First-principles data

crystal, case, theory, Ge-H Wiberg bond order (bond to the leaving group), intrinsic atomic orbital charge on the central Ge [e], intrinsic atomic orbital charge on the leaving H [e], Ge-O Wiberg bond order (forming bond)
transition state in the aqueous cleavage of the Ge-H bond of GeH2(GeH3)-H (a cluster model of germanium) by water, "3 further explicit waters, in pure water, direct path with no adduct; at this point: Ge-O forms, Ge-H breaks and 4 H transfers", ωB97M-V/SMD//B3LYP-D4, 0.53, 0.47, -0.29, 0.38